DFT results

Ti(NH2)(HF)F* → Ti(NH2)F* + HF* on N/Ti-terminated TiN(100) was studied in rev-vdW-DF2 (remark: freeing the products takes more than this barrier; a reactant or product has no intact minimum), where its transition-state Ti–F bond length for the bond being broken equals 3.27 angstrom, its magnitude of the imaginary frequency at the transition state in the rigid-slab approximation equals 46 cm⁻¹, its total net Bader charge of the adsorbed species in the TS geometry equals -0.14 e and its ZPE correction to E_a,fwd equals -0.01 eV.
Within r²SCAN molecular dynamics, one impact of a neutral 25 eV He atom on clean W(100) (normally incident, aimed 1.18 Å from a top-layer W atom and 1.37 Å from one 1.5 Å deep, substrate temperature 0 K, depths relative to the highest substrate atom, negative above it) (remark: one trajectory, not a mean) is found to have a projectile nearest-neighbour distance after 12.3 fs of 1.54 angstrom, a projectile nearest-neighbour distance after 14.5 fs of 1.32 angstrom, a projectile nearest-neighbour distance after 24.7 fs of 1.58 angstrom, a projectile nearest-neighbour distance after 31.7 fs of 1.06 angstrom, a projectile nearest-neighbour distance after 33.1 fs of 1.24 angstrom and a projectile nearest-neighbour distance after 45.1 fs of 1.60 angstrom.